{"formula": "LiMgLa2Rh2Si4", "sg": "C222", "xc": "DFT-r2SCAN", "density [g/cm3]": 5.660, "nearest-neighbor distance averaged over all atoms [Å]": 2.618, "cell parameter a [Å]": 5.950, "cell length b [Å]": 10.39, "lattice parameter c [Å]": 5.955, "average distance from Mg to its 4 nearest neighbors [Å]": 2.565}
{"formula": "Pb6 S2 Se3 Te1", "sg": "Cm", "xc": "DFT-PBEsol", "density [g/cm3]": 8.190, "nearest-neighbor distance averaged over all atoms [Å]": 3.014, "cell parameter a [Å]": 22.37, "cell length b [Å]": 4.309, "lattice parameter c [Å]": 7.457, "conventional unit-cell parameter β [°]": 109.4}
{"formula": "Nb2 Pt2 S6 Se1 Te1", "sg": "Cm", "xc": "r²SCAN+D3(BJ)", "density [g/cm3]": 6.683, "nearest-neighbor distance averaged over all atoms [Å]": 2.424, "cell parameter a [Å]": 11.47, "cell length b [Å]": 7.053, "lattice parameter c [Å]": 8.184, "conventional unit-cell parameter β [°]": 133.0}
{"formula": "Ge1 S3 Sn1 Te1", "sg": "P1", "xc": "DFT-PBEsol", "density [g/cm3]": 4.079, "nearest-neighbor distance averaged over all atoms [Å]": 2.327, "cell parameter a [Å]": 5.712, "cell length b [Å]": 6.012, "lattice parameter c [Å]": 6.273, "average distance from S to its 2 nearest neighbors [Å]": 2.338}
{"formula": "Al5 As1 Ga1 P5", "sg": "R3", "xc": "DFT-r2SCAN", "density [g/cm3]": 2.886, "nearest-neighbor distance averaged over all atoms [Å]": 2.373, "cell parameter a [Å]": 6.723, "lattice parameter c [Å]": 19.16, "average distance from Ga to its 4 nearest neighbors [Å]": 2.377, "average distance from Al to its 4 nearest neighbors [Å]": 2.384}
{"formula": "Ba2 Bi1 Sb3", "sg": "C2/m", "xc": "DFT-PBEsol", "density [g/cm3]": 7.213, "nearest-neighbor distance averaged over all atoms [Å]": 3.374, "average distance from Bi to its 6 nearest neighbors [Å]": 3.234, "average distance from Sb to its 6 nearest neighbors [Å]": 3.267}
{"formula": "Nb5 O1 Se1", "sg": "Cmmm", "xc": "r²SCAN+D3(BJ)", "density [g/cm3]": 7.536, "nearest-neighbor distance averaged over all atoms [Å]": 2.450, "cell parameter a [Å]": 4.525, "cell length b [Å]": 24.25, "lattice parameter c [Å]": 4.493, "average distance from O to its 6 nearest neighbors [Å]": 2.443}
{"formula": "Mo1 Si8 Ta5", "sg": "Amm2", "xc": "DFT-r2SCAN", "density [g/cm3]": 9.765, "nearest-neighbor distance averaged over all atoms [Å]": 2.665, "cell parameter a [Å]": 4.647, "cell length b [Å]": 4.647, "lattice parameter c [Å]": 19.30, "average distance from Mo to its 10 nearest neighbors [Å]": 2.737}
{"formula": "Au1 Ge1 Rh1 Se4", "sg": "Imma", "xc": "DFT-HSE06", "density [g/cm3]": 7.614, "nearest-neighbor distance averaged over all atoms [Å]": 2.499, "cell parameter a [Å]": 7.549, "cell length b [Å]": 7.599, "lattice parameter c [Å]": 10.47, "average distance from Se to its 4 nearest neighbors [Å]": 2.531}
{"formula": "La2Y2Zn3Ga", "sg": "R3m", "xc": "DFT-r2SCAN", "density [g/cm3]": 6.041, "nearest-neighbor distance averaged over all atoms [Å]": 3.156, "cell parameter a [Å]": 5.189, "lattice parameter c [Å]": 25.51, "average distance from La to its 8 nearest neighbors [Å]": 3.182, "average distance from Y to its 8 nearest neighbors [Å]": 3.182}
{"formula": "Ag4Ga4Se3S5", "sg": "P1", "xc": "DFT-HSE06", "density [g/cm3]": 4.990, "nearest-neighbor distance averaged over all atoms [Å]": 2.379, "cell parameter a [Å]": 6.620, "cell length b [Å]": 6.778, "lattice parameter c [Å]": 8.216, "average distance from S to its 4 nearest neighbors [Å]": 2.436}
{"formula": "C1 In5 N1 P3", "sg": "Cm", "xc": "DFT-PBEsol", "density [g/cm3]": 6.487, "nearest-neighbor distance averaged over all atoms [Å]": 2.363, "cell parameter a [Å]": 11.29, "cell length b [Å]": 5.188, "lattice parameter c [Å]": 8.216, "conventional unit-cell parameter β [°]": 132.5}
{"formula": "ordered V3Te0.5Se1.5", "sg": "Amm2", "xc": "r²SCAN+D3(BJ)", "density [g/cm3]": 6.562, "nearest-neighbor distance averaged over all atoms [Å]": 2.552, "cell parameter a [Å]": 4.496, "cell length b [Å]": 4.496, "lattice parameter c [Å]": 16.78, "average distance from Te to its 5 nearest neighbors [Å]": 2.746}
{"formula": "Ag1 Cd2 Ge2 Li3 Se6 Te2", "sg": "P1", "xc": "DFT-HSE06", "density [g/cm3]": 4.798, "nearest-neighbor distance averaged over all atoms [Å]": 2.483, "cell parameter a [Å]": 7.304, "cell length b [Å]": 7.417, "lattice parameter c [Å]": 8.330, "average distance from Li to its 4 nearest neighbors [Å]": 2.586}
{"formula": "O8 Ti1 V3", "sg": "Immm", "xc": "DFT-r2SCAN", "density [g/cm3]": 4.574, "nearest-neighbor distance averaged over all atoms [Å]": 1.917, "cell parameter a [Å]": 5.749, "cell length b [Å]": 6.427, "lattice parameter c [Å]": 6.459, "average distance from V to its 6 nearest neighbors [Å]": 1.922}
{"formula": "Cs1 Hg2 Se2 Te2 Tl1", "sg": "C2", "xc": "DFT-r2SCAN", "density [g/cm3]": 6.091, "nearest-neighbor distance averaged over all atoms [Å]": 2.748, "cell parameter a [Å]": 11.37, "cell length b [Å]": 9.674, "lattice parameter c [Å]": 7.202, "conventional unit-cell parameter β [°]": 127.5}